Computed values

formula; symmetry; system; theory; remark; vacuum work function [eV]
Al4Ti2Y(100) slab; No. 139; 6.8 Å film; rMS-RPBEl; -; 4.26
GaIn2SeTe2(100) slab; No. 107; 8.4 Å film; v2-sregTM; -; 4.55
CaAg2Zn2; I4/mmm; (100) surface, 4.2 Å film; r²SCAN+D3(BJ); -; 3.73
MgS3Y2(001) slab; No. 139; 8.2 Å film; HSE06 hybrid DFT; -; 1.93
Ga3NPSb; Imm2; (100) surface, 7.3 Å film; r2SCAN meta-GGA; -; 4.48
L12 Co3V(311) slab; -; 6.3 Å film; GGA-PBEsol; doubtful; 4.53
Rh2RuZr3(10-10) slab; No. 164; 15.9 Å film; r²SCAN+rVV10+SOC; -; 3.79
AsCuSe2; No. 62; atomically thin sheet, 2 layers; optB86b-vdW; -; 4.67